1. aqueous oxidation of the Si-Si bond of Si(OH)3-SiH2CH3 (a cluster model of carbon-doped silicon) by HO2⁻, 3 further explicit waters, etchant at 1 mol/L, multistep oxidation: ωB97M-V/SMD//B3LYP-D4 (remark: this method missed its lab check) complexation free energy at 25 °C (reactant complex minus separated reactants) -11.5 kJ/mol, G(TS1) − G(separated reactants) for Si–O formation at 25 °C 26.7 kJ/mol, relative Gibbs energy of the intermediate adduct (25 °C, separated reactants taken as zero) 4.9 kJ/mol, Gibbs free energy of TS2 (Si–O formation, Si–Si and O–O cleavage, H transfer) relative to the separated reactants at 25 °C 28.9 kJ/mol, Gibbs free energy change from the separated reactants to the product complex at 25 °C -571.4 kJ/mol
2. α-quartz SiO2 in P3221, Ir dopant on a Si site, charge -1, spin 1, about C2 symmetry, nucleus: Si with 4 O at 1.60 to 1.63 Å, 3.03 Å from the atom with the most spin, mean of 2 alike: HSE06 Voronoi spin population of the atom 0.002 electrons, p contribution to the site's PAW-sphere spin magnetisation 0.001 electrons, d-projected spin magnetization within the atom's PAW sphere 0.002 electrons
3. HfO2/SiO2 on strained Si0.75Ge0.25(001) lattice-matched in plane to Si, Si atom (bonded to 3 Si at 2.36 to 2.39 Å and 1 Ge at 2.48 Å; 3.7 Å from the defect's centre; 7.4 Å into the Si0.75Ge0.25 from the Si0.75Ge0.25/SiO2 interface at the channel's upper face) at a Si vacancy (charge -1; spin moment 1 μB; 7.3 Å into the Si0.75Ge0.25 from the Si0.75Ge0.25/SiO2 interface at the channel's upper face) in a stack: r²SCAN ΔSCF on HSE06 geometries (remark: atoms' shifts narrowly missed their lab check; one small model of the interface; the alloy is an ordered stand-in; the mean of any spin-split line; the frozen core made Si's shifts 12% too large in test molecules) E_B(Si 2p, with defect) − E_B(Si 2p, same atom without defect) -0.40 eV
4. zinc-blende InP in F-43m, In on P's site, charge +3, spin 1/2, about Cs symmetry, nucleus: In with 3 In at 2.87 to 3.06 Å and 2 P at 3.00 to 3.30 Å, part of the defect and with the most spin: r²SCAN on HSE06 geometries (remark: this charge is never the stable one; the isotropic part lacks core polarization; in a test radical the isotropic part was over 25% off the all-electron value) ¹¹⁵In isotropic hyperfine constant -485 MHz, b(¹¹⁵In) (A∥ = a + 2b) 145 MHz
5. Al(CH3CH(CH2)CH3)2(EtCp) adsorbed on Al/Ru-terminated RuAl(110): rev-vdW-DF2 (remark: this method missed its lab check on binding energies; an adsorbate's ring lies on the surface, and has nearly left its metal; some starts fell apart, so it may be short-lived) Gibbs adsorption energy within the harmonic approximation at 200 °C and 10 Pa -1.96 eV, Gibbs adsorption energy within the harmonic approximation at 300 °C and 10 Pa -1.60 eV, Gibbs adsorption energy within the harmonic approximation at 400 °C and 10 Pa -1.24 eV
6. α-AlF3(01-12) at its sixfold-coordinated site, ligand transfer F* + B(CH3)3 → CH3* + BF(CH3)2, which hands CH3 to a top Al atom (originally bonded to 6 F), 1.92 nm² cell: RPBE//r²SCAN+rVV10 (remark: not checked against measurements) adsorption energy of the unreacted molecule (negative = exothermic) 0.25 eV, E_rxn, isolated reactants to isolated products 0.49 eV, reaction energy with products still adsorbed, relative to the separated reactants 0.24 eV, E_des(product) 0.25 eV
7. cubic Dy2O3, Ag dopant on a Dy site, on the 8a site with 6 O neighbours at a mean 2.28 Å: r²SCAN with HSE06 band edges (remark: such peaks were too low in GaN) photoluminescence peak energy for radiative recombination of a conduction-band electron with the defect in charge state -1 1.76 eV
8. bare Co(0001), C atom (in C6H18N3Ti; bonded to 3 H and N; one of 6 alike) of the adsorbed product of the step Ti(NMe2)4 → Ti(NMe2)3* + NMe2*, coverage 1.19 per nm²: RPBE ΔSCF on r²SCAN+rVV10 geometries (remark: not checked against measurements; the product may have lower forms; the hole is probably overscreened in this small cell; a charge-transfer final state, so the main line may lie higher) core-level C 1s binding-energy shift (relative to C bonded to 3 H and N in gaseous Ti(NMe2)4, a mean over 8 such atoms, after adding the adsorbate-free surface's work function) 0.04 eV
9. gaseous TeMe(SMe), name: (methanethiolato)(methyl)tellurium: binary-encounter-Bethe (BEB) theory on G0W0 levels//ωB97X-D3(BJ) (remark: not checked against measurements) electron-impact ionisation rate coefficient for Maxwellian electrons at kT = 2 eV 1.1e-15 m³/s, electron-impact ionisation rate coefficient for Maxwellian electrons at kT = 3 eV 6.7e-15 m³/s, electron-impact ionisation rate coefficient for Maxwellian electrons at kT = 5 eV 3.4e-14 m³/s, electron-impact ionisation rate coefficient for Maxwellian electrons at kT = 10 eV 1.4e-13 m³/s
10. zinc-blende ZnSe, vacancy on Se's site, charge +2, no free-carrier scattering, 1e20 defects/cm³: PBEsol (partly with r²SCAN force constants) + T-matrix and Boltzmann transport (remark: the same calculation in r2SCAN missed its lab check on dopants that give free carriers; the defect's scattering is probably a little low; a lower structure may have been missed; this charge state may not be the stable one) lattice thermal conductivity (T = 300 K, boundary mean free path Λ_b = 20 nm) 2.75 W/m-K, lattice thermal conductivity (T = 300 K, boundary mean free path Λ_b = 100 nm) 4.51 W/m-K, lattice thermal conductivity (T = 300 K, boundary mean free path Λ_b = 1000 nm) 6.83 W/m-K
11. GaAs in F-43m, interstitial O at the As core of the Frank partial of vacancy type, Burgers vector 1/3⟨111⟩, line along ⟨110⟩, fault plane (111), lowest core structure found, one defect per 16.0 Å of line: dielectric-dependent r²SCAN hybrid on r²SCAN geometries (remark: the same calculation in r2SCAN missed its lab check in Si) E_b to the dislocation (q = 0, E_b > 0 attractive) 1.32 eV
12. substitutional Mo at a top-layer Co site of the Co/Si-terminated CoSi2(110) surface: RPBE on rescaled rev-vdW-DF2 geometries (remark: the same calculation in rev-vdW-DF2 missed its lab check on pure metals; reference state: metastable, as the impurity lies lower away from the site) ΔE_seg (this site minus the equivalent site at 3.8 Å depth) -0.77 eV
13. α-Al2O3, C dopant on an O site complexed with a Zn dopant on an Al site, charge +1, C1 symmetry, local vibrational mode: the only one: r²SCAN (remark: its lab check passed, but had no case like this; may lie within the host's longitudinal optical band) wave number within the harmonic approximation 908 cm-1, harmonic frequency with ¹³C substituted for ¹²C at the defect C atom 892 cm-1
14. Ga-Zn-O in the amorphous phase (Ga:Zn at. ratio 1:2), O atom (of a hydroxyl; neighbours Zn at 1.87 Å (which has 4 O), Zn at 1.93 Å (4 O); H at 0.972 Å; 0.97 Å from the defect) at interstitial H (charge +1; as a hydroxyl; nearest metals Zn at 2.4 Å, Zn at 2.5 Å, Ga at 2.6 Å, Zn at 2.7 Å and Ga at 3.4 Å): r²SCAN (remark: not checked against measurements; a learned potential made the glass; includes a lasting rearrangement of the glass; without the cell's charged background, about 0.2 eV higher per unit of positive charge; with the core hole its sign may differ) initial-state chemical shift of the O 1s binding energy from its mean in the defect-free film -0.04 eV, initial-state chemical shift of the O 1s XPS binding energy from the same atom's defect-free value 0.83 eV
15. PtI2 on Pt(111): optB88-vdW//rev-vdW-DF2 (remark: the same calculation in rev-vdW-DF2 missed its lab check on binding energies) Gibbs adsorption energy within the harmonic approximation at 200 °C and 10 Pa -2.96 eV, Gibbs adsorption energy within the harmonic approximation at 300 °C and 10 Pa -2.69 eV, Gibbs adsorption energy within the harmonic approximation at 400 °C and 10 Pa -2.41 eV
16. Cl/Si0.5Ge0.5(100)-(2×1) with two Cl per dimer, one on each atom, surface Si atom (bonded to Ge and Si, and to 2 O of the adsorbate; 2.9 Å below the adsorbate-free surface's top heavy atom) beside reacted O3 (split into 2 × O (on Si) and O (on Ge and Si)), coverage 0.82 per nm²: PBEsol ΔSCF on r²SCAN+rVV10 geometries (remark: one random arrangement of the alloy; other products may be lower) Si 2p3/2 binding energy (referenced to the vacuum level of the adsorbate-free surface, calibrated to one measured line) 106.50 eV, Si 2p3/2 relative binding energy (substrate line set to zero) 1.13 eV
17. MoO2I2 surface species on tetragonal MoSi2(110) with Mo and Si in the outermost layer: detailed balance with unit sticking on rev-vdW-DF2 (remark: this method missed its lab check on binding energies) log₁₀ of the desorption rate coefficient in s⁻¹ at 200 °C -28.8, log₁₀ of the desorption rate coefficient in s⁻¹ at 300 °C -20.6, log₁₀ of the desorption rate coefficient in s⁻¹ at 400 °C -14.9
18. *(CH3)2NNH2 → *CH3N(CH2)NH2 + *H on Mo(110) predosed with oxygen to 10.7 atoms nm⁻², 1.12 nm² cell: harmonic transition-state theory on RPBE//rev-vdW-DF2 (remark: the layer rearranges into a higher form than its reference, and a lower one may exist; the layer has a lower arrangement that the search missed; the barrier may be too high, as the path starts above the reactants' lowest state; may be too fast, as any rise to the separated fragments isn't counted) log10(k_f/s⁻¹) at 200 °C -6.4, log10(k_f/s⁻¹) at 300 °C -3.0, log10(k_f/s⁻¹) at 400 °C -0.7
19. H-passivated Si(111) (initially one H per top-layer Si) with HF added at a coverage of 5.2 nm⁻², recoil ejection of SiF3 from the surface, kick along the outward normal to the group SiF3 as a whole, which has 1 Si-Si bond to the surface and whose Si lies 1.13 Å below the highest atom, 1.15 nm² cell at 0 K, one trajectory after a recoil of 6.271 eV, the departing fragment being the kicked atoms with any ligands that hung on them, less any that have broken away: r²SCAN molecular dynamics local magnetic moment of the ejected fragment (atomic spheres) at 146.8 fs 0.00 μB, local magnetic moment of the ejected fragment (atomic spheres) at 191.8 fs 0.02 μB
20. In-Ga-O in the amorphous phase (In:Ga at. ratio 3:1), O atom (bonded to 3 In; 2.71 Å from the defect) at an O vacancy (charge 0; the missing O was bonded to 4 In; nearest metals In at 1.7 Å, In at 2.2 Å, In at 2.4 Å, In at 2.8 Å and In at 3.3 Å): r²SCAN (remark: not checked against measurements; a learned potential made the glass; it may ionize in a larger cell; with the core hole its sign may differ) initial-state chemical shift of the O 1s binding energy from its mean in the defect-free film -0.26 eV, initial-state chemical shift of the O 1s XPS binding energy from the same atom's defect-free value 0.19 eV
21. an extra Ge atom in amorphous AlN, mean over cells' lowest sites: r²SCAN+rVV10 on r²SCAN geometries (remark: not checked against measurements; a learned potential made the glass; a charge between them is left out, as it didn't stay on the guest) (2+/4+) defect level above the top of the valence band 0.01 eV
22. 3C-SiC in F-43m, Mn on Si's site, net spin 2 μB at charge +1 and 3 μB at charge 0: r²SCAN (remark: the carrier changes its orbital on the way; such barriers missed their lab check, and real ones can be far lower) electron capture barrier from Marcus theory (initial charge state +1) 0.06 eV, E_b,p (classical, CC diagram, q = 0 before capture) 0.51 eV, non-radiative hole-capture barrier by Marcus theory, starting from charge state 0 0.38 eV
23. the reaction CH2NH2* → CH2NH* + H* on Al-terminated NiAl(100): optB88-vdW//rev-vdW-DF2 (remark: not checked against measurements) reaction energy for separately adsorbed reactants and products -0.55 eV
24. As replacing Ga near the interface between a HfO2 overlayer and GaAs(110), 7.1 Å into the GaAs from interface 2, the lower (110) face of GaAs against HfO2, at a site bonded to 4 As: HISS (remark: one site in one model; the same calculation in HSE06 missed its lab check) E_t − E_v (+2/+1), GaAs 0.58 eV, E_t − E_v (+1/0), GaAs 0.98 eV
25. zirconium-doped Zn2SnO4 (P4122) with Zr substituting on 3.12% of Zn sites (7.7×10²⁰ cm⁻³), periodic array of neutral dopants, site beside 6 O, at the undoped r2SCAN lattice, site symmetry 2, no spin-orbit coupling: TASK on r²SCAN geometries (remark: not checked against measurements; another form is close in energy, and other methods may prefer it) Fermi energy E_F above the conduction-band minimum (CBM) 1.271 eV
26. regular Ga-O bond near the interface of SiO2 on the polar faces of GaN, 0.0 Å into the GaN from interface 1, the Ga face, (0001), of GaN against SiO2, total charge 0, reaction: Ga-O + H2O → Ga-OH + H-O: r²SCAN+rVV10 (remark: one path at one site in one model; the end is hardly a minimum; not checked against measurements) formation energy of the final state from the neutral site and gas-phase H2O -1.58 eV
27. orthorhombic Hf0.5Zr0.5O2(100) on amorphous SiO2, O atom (bonded to 1 Si at 1.58 Å and 1 Hf at 2.00 Å with an angle of 125°; 3.7 Å from the defect's centre; 0.7 Å into the amorphous SiO2 from the interface) at an O vacancy with added 2 F (charge 0; 0.7 Å into the orthorhombic Hf0.5Zr0.5O2 from the interface) in a stack: r²SCAN ΔSCF on HSE06 geometries (remark: atoms' shifts narrowly missed their lab check; one small model of the interface; the alloy is an ordered stand-in; includes this model's interface dipole) O 1s core-level binding energy shift, referenced to the mean line inside orthorhombic Hf0.5Zr0.5O2 without the defect -0.39 eV
28. rock-salt MgO, C dopant on an O site, net spin 0 μB at charge +4 and 1 μB at charge +3: HISS (remark: it has rearranged away from the named sites; one charge is never the lowest (negative U); an unsure charge correction; the carrier changes its orbital on the way; such barriers missed their lab check, and real ones can be far lower) electron capture barrier from Marcus theory (initial charge state +4) 0.50 eV, E_b,p (classical, CC diagram, q = +3 before capture) 0.03 eV, non-radiative hole-capture barrier by Marcus theory, starting from charge state +3 0.00 eV
29. gaseous SiH2(SMe), name: dihydrido(methanethiolato)silicon: binary-encounter-Bethe (BEB) theory on G0W0 levels//ωB97X-D3(BJ) (remark: not checked against measurements) total electron-impact ionization cross section at 70 eV 11.6 Å², total electron-impact ionization cross section at 100 eV 10.8 Å², total electron-impact ionization cross section at 200 eV 8.06 Å², total electron-impact ionization cross section at 500 eV 4.49 Å², total electron-impact ionization cross section at 1000 eV 2.66 Å²
30. bare WC(0001), ending in W, ordered monolayer of the amine C18H39N (R-NH2 → RNH2*, R = octadecyl), 5.47 molecules per nm², 2 per cell: BEEF-vdW on rev-vdW-DF2 geometries (remark: this kind of calculation missed its lab check; such changes were mostly too negative) ΔΦ -3.01 eV
31. GeSe2 in non-crystalline form, one NH3 molecule, at one cell's lowest site, centred 3.22 Å from the nearest atom of the undisturbed glass, closest contact N to Ge 2.15 Å, at rest: r²SCAN+rVV10 (remark: a learned potential made the glass; bonds of the glass change) net charge of the molecule from Bader analysis 0.09 e, greatest distance between bonded atoms of the molecule 1.029 angstrom, greatest distance moved by any atom of the glass 1.27 angstrom, glass strain energy 0.74 eV
32. Ta2C in P-3m1, F trapped at a vacancy of C, F next to 6 Ta, including the vacancy's formation, F taken from HF with release of H2, removed C referred to the pure element: r²SCAN (remark: not checked against measurements) heat of solution without zero-point correction 4.41 eV, dissolution energy including zero-point vibrational energy 4.34 eV